Calculated properties

## NbSnS4 (P2/m)
optPBE-vdW results
density of states within about 0.4 eV of the Fermi level: 0.364 states/eV per atom

## TaNbPt2Pd8 (C2/m), +4.5% uniaxial strain along [100]
mBEEF results
density of states within about 0.4 eV of the Fermi level: 0.617 states/eV per atom

## SrAgIn (Imm2)
N12 results
density of states within about 0.4 eV of the Fermi level: 0.553 states/eV per atom

## VMo2TaS8 (Pmm2)
r²SCAN+D3(BJ) results
density of states within about 0.4 eV of the Fermi level: 0.468 states/eV per atom

## CaPtGeSi2 (Fmm2)
TPSS results
density of states within about 0.4 eV of the Fermi level: 0.294 states/eV per atom

## Pd6CuNiZn4 (I4/mmm)
r²SCAN results
remark: doubtful: a missing or small moment may come from starting with too little spin, or none
density of states within about 0.4 eV of the Fermi level: 0.545 states/eV per atom
highest zone-centre vibration of the computed cell: 227.9 cm⁻¹
energy of mixing from Pd3CuZn2 and Pd3NiZn2 in the P4/mmm structure: 9.377 meV/atom

## WAl5 (R-3c)
AM05 results
density of states within about 0.4 eV of the Fermi level: 0.271 states/eV per atom

## BaPtZn (Cmcm)
BEEF-vdW results
density of states within about 0.4 eV of the Fermi level: 0.442 states/eV per atom